With LAK on r2SCAN geometries, we obtain for an O atom (bonded to 1 In, 2 Ga and 1 Zn at 1.96 to 2.29 Å) in a-InGaZnO4 (melt-quench model no. 4, without defects) (remark: such values missed their lab check; a learned potential made the glass; the sign means little, as η is near 1) a C_Q (e²qQ/h) of ¹⁷O of -1.99 MHz.